DFT results

At the HSE06 level, NbRu₃ [P6₃/mmc] (at the lattice parameters of VRu₃) shows a lowest optical phonon at the zone centre (negative if imaginary) of 66.09 cm⁻¹.
According to SevenNet-0 (machine-learned potential), LaY₄Cd [P4/mmm] has an elastic constant C44 of 4.20 GPa, a Poisson's ratio (Hill average) of 0.437, a longitudinal speed of sound in a polycrystal of 2.949 km/s, a transverse speed of sound in a polycrystal of 0.984 km/s and an elastic Debye temperature of 105.5 K.
At the rev-vdW-DF2 level, TaNiTi₂ [P4/mmm] shows an energy of formation of -0.19 eV/atom.
At the r²SCAN+rVV10 level, ScHfC₂ [P6₃/mmc] shows an energy of formation of -0.75 eV/atom.
At the r2SCAN level, ScTlGeF6 [P312] shows an energy of formation of -2.95 eV/atom.
At the PBEsol level, InGaAlAs3 [P3m1] shows a volume of 24.5 Å³/atom.
At the PBEsol level, TiSiC2 [R3m] (remark: doubtful) shows a mean electron mass of 0.77 m_e.
At the r2SCAN level, Ag₂Te₂Se [C2/m] shows an energy of formation of -0.01 eV/atom.